{"compound": "amorphous indium zinc oxide with an atomic In:Zn ratio of 1:2", "system": "O atom (bonded to 2 In and 2 Zn; 3.86 Å from the defect) at an O vacancy (charge 0; the missing O was bonded to 2 In and 2 Zn; nearest metals Zn at 1.7 Å, In at 2.1 Å, In at 2.1 Å, Zn at 2.7 Å and Zn at 3.3 Å)", "method": "HSE06 on r2SCAN geometries", "remark": "such values missed their lab check; a learned potential made the glass; it may ionize in a larger cell", "¹⁷O QCC (C_Q) [MHz]": 1.60}
{"compound": "amorphous indium zinc oxide with an atomic In:Zn ratio of 5:1", "system": "O atom (bonded to 4 In; 3.57 Å from the defect) at an O vacancy (charge +2; the missing O was bonded to 4 In; nearest metals In at 2.0 Å, In at 2.5 Å, In at 2.9 Å, In at 3.0 Å and Zn at 3.2 Å)", "method": "HSE06 on r2SCAN geometries", "remark": "such values missed their lab check; a learned potential made the glass; includes a lasting rearrangement of the glass", "¹⁷O QCC (C_Q) [MHz]": 1.08}
{"compound": "amorphous indium zinc oxide with an atomic In:Zn ratio of 2:1", "system": "O atom (bonded to 4 In at 2.11 to 2.28 Å) (the higher in coupling of 2 such), quenched structure 4, no defects", "method": "LAK on r2SCAN geometries", "remark": "such values missed their lab check; a learned potential made the glass", "¹⁷O QCC (C_Q) [MHz]": 1.81}
{"compound": "amorphous gallium zinc oxide with an atomic Ga:Zn ratio of 2:1", "system": "O atom (bonded to 2 Ga and 1 Zn at 1.82 to 1.98 Å), quenched structure 4, no defects", "method": "LAK on r2SCAN geometries", "remark": "such values missed their lab check; a learned potential made the glass", "¹⁷O QCC (C_Q) [MHz]": 5.84}
{"compound": "amorphous-phase In2O3", "system": "O atom (bonded to 4 In at 2.11 to 2.33 Å), quenched structure 7, no defects", "method": "r2SCAN with semicore states", "remark": "such values missed their lab check; a learned potential made the glass", "¹⁷O QCC (C_Q) [MHz]": 2.31}
{"compound": "a-InGaZnO (In:Ga:Zn = 2:1:2)", "system": "O atom (bonded to 1 In, 1 Ga and 1 Zn; to 2 In, 1 Ga and 1 Zn without the defect; 3.30 Å from the defect) at interstitial H (charge -1; as a hydroxyl; nearest metals Zn at 2.3 Å, Zn at 2.4 Å, In at 2.4 Å, Zn at 2.5 Å and Ga at 3.3 Å)", "method": "HSE06 on r2SCAN geometries", "remark": "such values missed their lab check; a learned potential made the glass; it may ionize in a larger cell; metals trap two of the electrons, and in HSE06 such forms are almost never as stable as charge +1", "¹⁷O QCC (C_Q) [MHz]": 2.89}
{"compound": "amorphous indium gallium oxide with an atomic In:Ga ratio of 1:5", "system": "O atom (bonded to 2 In and 2 Ga; 2.70 Å from the defect) at an O vacancy (charge 0; the missing O was bonded to 3 Ga; nearest metals Ga at 1.5 Å, Ga at 2.0 Å, Ga at 2.1 Å, In at 3.5 Å and Ga at 3.7 Å)", "method": "HSE06 on r2SCAN geometries", "remark": "such values missed their lab check; a learned potential made the glass", "¹⁷O QCC (C_Q) [MHz]": -4.39}
{"compound": "a-InGaZnO (In:Ga:Zn = 2:3:1)", "system": "O atom (bonded to 2 In and 1 Ga; to 3 In and 1 Ga without the defect; 3.18 Å from the defect) at interstitial H (charge -1; as a hydroxyl; nearest metals In at 2.6 Å, In at 2.7 Å, In at 2.7 Å, In at 2.8 Å and In at 2.9 Å)", "method": "LAK on r2SCAN geometries", "remark": "such values missed their lab check; a learned potential made the glass; it may ionize in a larger cell; metals trap two of the electrons, and in HSE06 such forms are almost never as stable as charge +1; includes a lasting rearrangement of the glass; the sign means little, as η is near 1", "¹⁷O QCC (C_Q) [MHz]": 4.47}
{"compound": "amorphous gallium zinc oxide with an atomic Ga:Zn ratio of 1:1", "system": "O atom (of a hydroxyl; neighbours Ga at 1.85 Å (which has 4 O), Zn at 1.97 Å (4 O); H at 0.971 Å; 0.97 Å from the defect) at interstitial H (charge +1; as a hydroxyl; nearest metals Ga at 2.4 Å, Zn at 2.6 Å, Ga at 2.7 Å, Zn at 2.9 Å and Ga at 3.1 Å)", "method": "LAK on r2SCAN geometries", "remark": "such values missed their lab check; a learned potential made the glass", "¹⁷O QCC (C_Q) [MHz]": 6.74, "EFG tensor asymmetry": 0.89}
{"compound": "amorphous gallium zinc oxide with an atomic Ga:Zn ratio of 5:1", "system": "O atom (bonded to 2 Ga and 1 Zn at 1.81 to 1.94 Å) (the higher in coupling of 2 such), quenched structure 5, no defects", "method": "r2SCAN with semicore states", "remark": "such values missed their lab check; a learned potential made the glass", "¹⁷O QCC (C_Q) [MHz]": 5.70}
{"compound": "amorphous Ga-Zn oxide (Ga:Zn = 1:2)", "system": "O atom (neighbours Ga at 1.88 Å (which has 4 O), Ga at 1.88 Å (4 O), Zn at 2.04 Å (3 O); 3.13 Å from the defect) at an O vacancy with one H 2.4 Å away (charge -1; as H on metal; the missing O was bonded to 1 Ga and 3 Zn; the metals nearest to the vacant site are Zn at 1.6 Å, Ga at 1.8 Å, Zn at 2.0 Å, Zn at 2.5 Å and Zn at 3.5 Å)", "method": "LAK on r2SCAN geometries", "remark": "such values missed their lab check; a learned potential made the glass; metals trap two of the electrons, and in HSE06 such forms are almost never as stable as charge +1", "¹⁷O QCC (C_Q) [MHz]": 4.24, "EFG tensor asymmetry": 0.65}
{"compound": "amorphous indium gallium oxide with an atomic In:Ga ratio of 2:1", "system": "O atom (bonded to 3 In and 1 Ga at 1.94 to 2.34 Å), quenched structure 8, no defects", "method": "r2SCAN with semicore states", "remark": "such values missed their lab check; a learned potential made the glass", "¹⁷O QCC (C_Q) [MHz]": -2.51}
{"compound": "amorphous indium gallium oxide with an atomic In:Ga ratio of 1:2", "system": "O atom (bonded to 3 Ga; 2.70 Å from the defect) at an O vacancy holding one H (charge +1; as H on metal; the missing O was bonded to 1 In and 3 Ga; nearest metals Ga at 1.9 Å, Ga at 1.9 Å, Ga at 2.4 Å, In at 2.7 Å and Ga at 3.2 Å)", "method": "HSE06 on r2SCAN geometries", "remark": "such values missed their lab check; a learned potential made the glass", "¹⁷O QCC (C_Q) [MHz]": 6.37}
{"compound": "a-InGaZnO (In:Ga:Zn = 4:1:1)", "system": "O atom (bonded to 4 In; 1.81 Å from the defect) at an O vacancy with one H 3.7 Å away (charge -1; as H on metal; the missing O was bonded to 4 In; the metals nearest to the vacant site are Ga at 1.7 Å, In at 1.7 Å, In at 1.8 Å, In at 3.2 Å and Zn at 3.6 Å)", "method": "LAK on r2SCAN geometries", "remark": "such values missed their lab check; a learned potential made the glass; it may ionize in a larger cell; metals trap two of the electrons, and in HSE06 such forms are almost never as stable as charge +1", "¹⁷O QCC (C_Q) [MHz]": -2.80}
{"compound": "amorphous In-Ga oxide (In:Ga = 3:1)", "system": "O atom (bonded to 4 In; 3.06 Å from the defect) at interstitial H (charge -1; as H on metal; nearest metals In at 1.8 Å, Ga at 2.1 Å, In at 2.7 Å, In at 2.9 Å and In at 3.3 Å)", "method": "HSE06 on r2SCAN geometries", "remark": "such values missed their lab check; a learned potential made the glass; usually not the lowest form at this charge", "¹⁷O QCC (C_Q) [MHz]": -1.60}
{"compound": "a-InGaZnO (In:Ga:Zn = 3:2:1)", "system": "O atom (bonded to 3 In and 1 Ga; 3.96 Å from the defect) at an O vacancy holding one H (charge +1; as H on metal; the missing O was bonded to 1 In, 1 Ga and 1 Zn; nearest metals Ga at 1.7 Å, In at 2.0 Å, Zn at 3.2 Å, Ga at 3.2 Å and In at 3.7 Å)", "method": "LAK on r2SCAN geometries", "remark": "such values missed their lab check; a learned potential made the glass; includes a lasting rearrangement of the glass", "¹⁷O QCC (C_Q) [MHz]": 2.06}
{"compound": "a-InGaZnO (In:Ga:Zn = 1:2:1)", "system": "O atom (bonded to 1 In, 1 Ga and 2 Zn at 1.82 to 2.17 Å), quenched structure 6, no defects", "method": "r2SCAN with semicore states", "remark": "such values missed their lab check; a learned potential made the glass", "¹⁷O QCC (C_Q) [MHz]": 2.41}
{"compound": "melt-quenched amorphous InGaZnO4 (quench rate 3 K/ps)", "system": "O atom (bonded to 2 In and 1 Zn at 1.96 to 2.16 Å), quenched structure 6, no defects", "method": "LAK on r2SCAN geometries", "remark": "such values missed their lab check; a learned potential made the glass", "¹⁷O QCC (C_Q) [MHz]": 4.79}
{"compound": "amorphous gallium zinc oxide with an atomic Ga:Zn ratio of 1:5", "system": "O atom (bonded to 4 Zn; 3.47 Å from the defect) at interstitial H (charge -1; as a hydroxyl; nearest metals Zn at 2.3 Å, Zn at 2.3 Å, Zn at 2.4 Å, Zn at 2.4 Å and Zn at 2.5 Å)", "method": "LAK on r2SCAN geometries", "remark": "such values missed their lab check; a learned potential made the glass; it may ionize in a larger cell; metals trap two of the electrons, and in HSE06 such forms are almost never as stable as charge +1; includes a lasting rearrangement of the glass", "¹⁷O QCC (C_Q) [MHz]": 2.78}
{"compound": "amorphous indium zinc oxide with an atomic In:Zn ratio of 1:3", "system": "O atom (bonded to 1 In and 3 Zn; 3.19 Å from the defect) at an O vacancy (charge +2; the missing O was bonded to 1 In and 3 Zn; nearest metals Zn at 2.3 Å, Zn at 2.3 Å, Zn at 2.5 Å, In at 2.5 Å and Zn at 3.1 Å)", "method": "HSE06 on r2SCAN geometries", "remark": "such values missed their lab check; a learned potential made the glass; includes a lasting rearrangement of the glass", "¹⁷O QCC (C_Q) [MHz]": -3.75}
{"compound": "amorphous-phase Ga2O3", "system": "O atom (bonded to 3 Ga; 3.69 Å from the defect) at an O vacancy (charge 0; the missing O was bonded to 3 Ga; nearest metals Ga at 1.5 Å, Ga at 1.6 Å, Ga at 2.1 Å, Ga at 3.2 Å and Ga at 3.4 Å)", "method": "r2SCAN", "remark": "such values missed their lab check; a learned potential made the glass", "¹⁷O QCC (C_Q) [MHz]": 6.66, "EFG tensor asymmetry": 0.22}
{"compound": "amorphous In-Ga-Zn oxide (In:Ga:Zn = 10:1:1)", "system": "O atom (bonded to 3 In and 1 Zn; 3.31 Å from the defect) at an O vacancy holding one H (charge +1; as H on metal; the missing O was bonded to 2 Ga and 1 Zn; nearest metals Ga at 1.8 Å, Zn at 1.9 Å, Ga at 2.8 Å, Ga at 3.2 Å and In at 3.5 Å)", "method": "LAK on r2SCAN geometries", "remark": "such values missed their lab check; a learned potential made the glass", "¹⁷O QCC (C_Q) [MHz]": 1.49}
{"compound": "a-InGaZnO (In:Ga:Zn = 1:3:6)", "system": "O atom (bonded to 2 Ga; to 2 Ga and 1 Zn without the defect; 2.51 Å from the defect) at an O vacancy (charge +2; the missing O was bonded to 2 Ga and 1 Zn; nearest metals Ga at 1.8 Å, Zn at 1.9 Å, Ga at 2.7 Å, In at 3.1 Å and Zn at 3.1 Å)", "method": "LAK on r2SCAN geometries", "remark": "such values missed their lab check; a learned potential made the glass", "¹⁷O QCC (C_Q) [MHz]": 5.33}
{"compound": "amorphous In-Zn oxide (In:Zn = 1:5)", "system": "O atom (bonded to 4 Zn; 2.97 Å from the defect) at an O vacancy (charge +2; the missing O was bonded to 4 Zn; nearest metals Zn at 1.9 Å, Zn at 2.2 Å, Zn at 2.5 Å, Zn at 2.5 Å and Zn at 3.3 Å)", "method": "r2SCAN", "remark": "such values missed their lab check; a learned potential made the glass", "¹⁷O QCC (C_Q) [MHz]": -2.27, "EFG tensor asymmetry": 0.53}
{"compound": "a-InGaZnO (In:Ga:Zn = 1:4:1)", "system": "O atom (bonded to 2 Ga and 1 Zn; to 3 Ga and 1 Zn without the defect; 2.78 Å from the defect) at an O vacancy holding one H (charge -1; as H on metal; the missing O was bonded to 1 In and 3 Ga; nearest metals Ga at 1.8 Å, Ga at 2.0 Å, In at 2.5 Å, Ga at 2.5 Å and Ga at 3.1 Å)", "method": "LAK on r2SCAN geometries", "remark": "such values missed their lab check; a learned potential made the glass; metals trap two of the electrons, and in HSE06 such forms are almost never as stable as charge +1", "¹⁷O QCC (C_Q) [MHz]": 4.03}